First-principles data

Task: estimate the PBE0-D3(BJ)//ωB97X-D3(BJ) result for the reactant complex of the gas-phase ligand exchange Cu(hfac)(cod) + AlH3 → CuH(cod) + AlH2(hfac) (singlet; cod: 1,5-cyclooctadiene, hfac: hexafluoroacetylacetonate) (remark: not checked against measurements).
Answer: enthalpy at 298 K relative to the separated reactants -67.8 kJ/mol

Q: What does PW6B95-D3(BJ)//ωB97X-D3(BJ) give for the entrance-channel complex of the gas-phase ScHCl2 + SiH4 → ScH2Cl + SiH3Cl exchange reaction (total electron spin 0) (remark: not checked against measurements)?
A: The enthalpy at 298 K relative to the separated reactants is -38.1 kJ/mol.

Task: estimate the PW6B95-D3(BJ)//ωB97X-D3(BJ) result for the reactant complex of the gas-phase insertion InCl3 + GeH2 → In(GeH2Cl)Cl2 (singlet) (remark: not checked against measurements).
Answer: enthalpy at 298 K relative to the separated reactants -126.1 kJ/mol

Q: What does PW6B95-D3(BJ)//ωB97X-D3(BJ) give for an intermediate of the gas-phase silylation Rh(hfac)(CO)2 + SiH2Cl2 → Rh(SiHCl2)(CO)2 + Hhfac (singlet, whose only reacting bonds are the old Rh-O and the new Rh-Si; Hhfac: hexafluoroacetylacetone (enol), hfac: hexafluoroacetylacetonate) (remark: not checked against measurements)?
A: The enthalpy at 298 K relative to the separated reactants is 2.3 kJ/mol.